Simulation summary

We ran GGA-PBEsol on Si substituting for Mn in Cu2Sb-type MnAlGe in P4/nmm (1 in 8) and found that its substitution energy is 1.21 eV.